Within PBE, L12 Fe3Ga is found to have a net magnetic moment of 1.8 μB/atom.
BaMgMnSn2 (P4/nmm) was studied in PBE, where its net magnetic moment equals 0.0 μB/atom.
Within PBE+U, K2CoSe2O6 (C2/m) is found to have a net magnetic moment of 0.0 μB/atom.
Within PBE, monoclinic PtNi4 (C2/m) (opposite spins on successive (010) layers) is found to have a net magnetic moment of 0.0 μB/atom.
Within LAK, tetragonal FePtPd6 (P4/mmm) is found to have a net magnetic moment of 0.7 μB/atom.
Within PBE, CrAsO4 (I-4) (on the lattice of AlAsO4) is found to have a net magnetic moment of 0.5 μB/atom.
Within PBE, tetragonal Rh4V4Si6Ge (I4/mmm) is found to have a net magnetic moment of 0.0 μB/atom.
Within PBE, hexagonal Mn3Sn (P63/mmc) (spin-polarized, FM) is found to have a net magnetic moment of 1.3 μB/atom.
orthorhombic FeCoC2 (Pmc21) was studied in PBE, where its net magnetic moment equals 0.7 μB/atom.
As measured, unstrained V4GaS8 (F-43m) has a saturation moment per atom of 0.062 μB. Within PBE, cubic V4GaS8 (+2.4% strain along the [001] axis, no transverse cell relaxation) is found to have a net magnetic moment of 0.4 μB/atom.
In the lab, Co (Fm-3m) shows a saturation moment per atom of 1.7 μB (fcc, bulk phase value). Within LDA, cubic cobalt metal (Fm-3m) is found to have a net magnetic moment of 1.6 μB/atom.
Within PBEsol, a freestanding sheet of vanadium(III) oxide bromide (in-plane ε_xx = ε_yy = +4%) is found to have a net magnetic moment of 0.7 μB/atom.